dried a-SiO2 with strained, exposed Si atoms and 1.4 free OH groups per nm², surface Si atom (bonded to 4 O, and to O of the adsorbate; 1.0 Å below the adsorbate-free surface's top heavy atom) beside intact adsorbed AlMe2(OiPr), coverage = 0.69/nm2 | PBEsol ΔSCF on r2SCAN+rVV10 geometries (remark: its lab check passed, but had no case like this; one small patch, and a learned potential made the glass; the surface is metastable, as it has a lower form; at best metastable, as a reacted form is lower) | core-level Si 2p3/2 binding energy (from the vacuum level of the adsorbate-free surface, calibrated to one measured line) 108.79 eV | core-level Si 2p3/2 binding-energy shift (relative to the substrate's own line) 0.22 eV
clean NiSi(010) (Pnma setting, b the shortest axis), surface Si atom (bonded to 4 Ni and Si, and to Zn of the adsorbate; 0.1 Å above the adsorbate-free surface's top heavy atom; one of 2 alike) beside intact adsorbed ZnMe2, coverage = 0.89/nm2 | r2SCAN ΔSCF on r2SCAN+rVV10 geometries (remark: its lab check passed, but had no case like this; the thin slab distorts; the surface is metastable, as it has a lower form; at best metastable, as a reacted form is lower) | core-level Si 2p3/2 binding energy (from the Fermi level, calibrated to one measured line) 98.94 eV | core-level Si 2p3/2 binding-energy shift (relative to the substrate's own line) -0.63 eV | initial-state part of the Si 2p3/2 shift (relative to the substrate's own line) -0.34 eV | final-state (screening) part of the Si 2p3/2 shift (relative to the substrate's own line) -0.29 eV
Ru(0001), with a quarter layer of O in hcp hollows (2×2), Si atom (in C2H6ClSi; bonded to 2 C and Cl, and to O of the surface) of reacted SiMe2Cl2 (split into C2H6ClSi (on O and Ru) and Cl (on Ru)), coverage 0.99 per nm² | r2SCAN ΔSCF on r2SCAN+rVV10 geometries (remark: its lab check passed, but had no case like this; other products may be lower) | core-level Si 2p3/2 binding energy (from the Fermi level, calibrated to one measured line) 101.34 eV
β-Si3N4(0001) with 6.0 F and 6.0 NH per nm², surface Si atom (bonded to 3 N, and to O of the adsorbate; 1.2 Å below the adsorbate-free surface's top heavy atom) beside reacted Hf(OMe)4 (turned into C4H12FHfO4 (with F from the slab, on Si)), coverage 0.67 per nm² | PBEsol ΔSCF on r2SCAN+rVV10 geometries (remark: its lab check passed, but had no case like this; other products may be lower) | core-level Si 2p3/2 binding energy (from the vacuum level of the adsorbate-free surface, calibrated to one measured line) 107.08 eV | core-level Si 2p3/2 binding-energy shift (relative to the substrate's own line) 0.46 eV